[ωB97M-V//r2SCAN+rVV10 with a CCSD(T) cluster correction] SiO2(101) surface (α-cristobalite) bearing 4.9 OH/nm² as single silanols, reaction O-Si(SiCl3)Cl2* + H → O-Si(SiCl3)Cl* + HCl (ligand's removal by a hydrogen atom; following O-H* + Si2Cl6 → O-Si(SiCl3)Cl2* + HCl; the grafted Si is bonded to one O of the surface; SiCl3 = trichlorosilyl), 1.63 nm² surface cell (remark: not checked against measurements): ΔE‡ (from the adsorbed state) = 0.84 eV, apparent barrier referenced to separated reactants = 0.85 eV, activation energy of the reverse reaction starting from the adsorbed products = 0.89 eV, ΔE‡_overall, largest rise from any state to a subsequent one, desorption step included = 0.85 eV
[HSE06-D3(BJ)//r2SCAN+rVV10] (110) face of silicon in which every outermost atom carries one hydrogen atom, reaction Si-H* + SiHCl3 → Si-SiCl3* + H2, 1.25 nm² supercell (remark: r2SCAN+rVV10 missed its lab check on barriers): barrier height measured from the adsorbed state = 2.46 eV, transition-state energy referenced to the reactants at infinite separation = 2.06 eV